Task: estimate the r2SCAN result for SrMg2Bi2 (I4/mmm) (-2% equibiaxial strain in (001)).
Answer: strain energy per atom 6.665 meV per atom and average of the two in-plane principal stresses (tension taken as positive) -1.782 GPa